Formula, Space group, Case, Theory, Frequency of the lowest Γ-point optical mode (negative values denote imaginary frequencies) [cm^-1]
BiSb3Se2Te4, Imm2, -, PET-MAD-S 1.6 (machine-learned potential), -27.70
HfTi2NbSi4, Pmmm, -, PET-OMAD-S (machine-learned potential), -49.50
ZnLa2Ge3Si3, Amm2, -, SevenNet-0 (machine-learned potential), -104.0
ZrMg4Ca, P-6m2, -, MACE-MPA-0 (machine-learned potential), 74.19
InSc4YN6, Cm, +3.6% shear deformation between [010] and [001], r²SCAN, 117.7
Pd3Mn3AsP2, P-6, -, PET-OMat-S (machine-learned potential), 53.77
Ru2FeSrO6, Fm-3m, -, PET-OMat-S (machine-learned potential), -305.2
wurtzite GaAs, P63mc, -2.4% uniaxial strain along [1-100], SevenNet-0 (machine-learned potential), 65.01
Nb2TaC3, Immm, "+2% equibiaxial strain in (001), other strain components zero", r²SCAN, 112.9
cinnabar (HgS), -, (10-10)-plane biaxial strain: -1.5%, PBEsol+D3(BJ), 51.85
rhombohedral Sb, -, "+2% equibiaxial strain in (0001), other strain components zero", PBEsol, 83.53
YSi3, Pm-3m, P = 10 GPa, PBEsol, -86.70
Hg3SSeTe, P3m1, -, Stillinger-Weber (force field), 35.55
Al6NbTi, C2/m, -, PET-MAD-S 1.6 (machine-learned potential), 169.5
ZrHfS2Se2, -, "freestanding sheet, strained +1% along both in-plane axes", PBE, 52.91
half-Heusler NiScSb, -, -, PBEsol, 206.3